{"formula": "AgCu2SiS4", "sg": "I-42m", "xc": "HSEsol+SOC", "calculated VBM–CBM gap [eV]": 0.00}
{"formula": "t-lanthanum vanadate", "xc": "PBEsol0", "calculated smallest valence-to-conduction band gap at the same k-point [eV]": 5.320}
{"formula": "delafossite YCuO2", "sg": "R-3m", "case": "+3% shear strain between [11-20] and [1-100]", "experimental value": "unstrained YCuO2 (phase not stated): optical gap = 3.5 eV", "xc": "DFT (r2SCAN)", "calculated VBM–CBM gap [eV]": 2.88}
{"formula": "KRhSe2", "sg": "R3m", "xc": "DFT (PBEsol)", "formation enthalpy [eV atom⁻¹]": -0.73}